Computed values

Within vdW-DF3-opt2, Ga2SiSnSr3 (space group Imm2) is found to have an average DOS within approximately ±0.2 eV of the Fermi level of 0.309 states/eV per atom.

NiCu2In4 (space group R-3m) (on the lattice of NiAu2In4) was studied in DFT-PBEsol, where its average DOS within approximately ±0.2 eV of the Fermi level equals 0.461 states/eV per atom.

Within vdW-DF3-opt2, CaNiRhSi2 (space group I-4m2) is found to have an average DOS within approximately ±0.2 eV of the Fermi level of 0.574 states/eV per atom.

Within vdW-DF-cx, Al2In3P4Sb (space group R3m) is found to have an average DOS within approximately ±0.2 eV of the Fermi level of 0.081 states/eV per atom.

B6HfTi2 (space group P6/mmm) was studied in DFT-r2SCAN, where its average DOS within approximately ±0.2 eV of the Fermi level equals 0.131 states/eV per atom.

MnRhTe (space group F-43m) was studied in LDA+SOC, where its average DOS within approximately ±0.2 eV of the Fermi level equals 0.425 states/eV per atom, its highest spin magnetic moment among all atomic sites equals 3.604 Bohr magnetons and its largest single-atom μ_orb (magnitude) equals 0.040 Bohr magnetons.

Within AM05, Sc2NiAg (space group P4/mmm) is found to have an average DOS within approximately ±0.2 eV of the Fermi level of 0.776 states/eV per atom and a Fermi velocity averaged over the Fermi surface of 4.388 10⁵ m/s.

Cr3TiW2 (space group Amm2) was studied in DFT-r2SCAN, where its average DOS within approximately ±0.2 eV of the Fermi level equals 0.534 states/eV per atom.